Computed values

Q: What does RPBE + Boltzmann transport give for tetragonal B2Ta3 (#127) (remark: the same calculation in r2SCAN missed its lab check)?
A: The phonon-limited electrical resistivity along a at 673 K is 30.4 μΩ·cm, the electron-phonon resistivity at 673 K along [001] is 18.1 μΩ·cm and the orientationally averaged phonon-limited resistivity at 673 K is 24.8 μΩ·cm.